First-principles data

Crystal & Case & Method & Remark & Core-level Ru 3d5/2 binding energy (from the Fermi level, calibrated to one measured line) [eV] & Core-level Ru 3d5/2 binding-energy shift (relative to the substrate's own line) [eV] \\
\hline
adsorbate-free Ru(0001) & surface Ru atom (bonded to 9 Ru, and to N of the adsorbate; 0.1 Å above the adsorbate-free surface's top heavy atom) beside intact adsorbed SiMe3(NMe2), surface coverage 0.99 nm⁻² & RPBE ΔSCF on r2SCAN+rVV10 geometries & its lab check passed, but had no case like this & 279.75 & -0.24 \\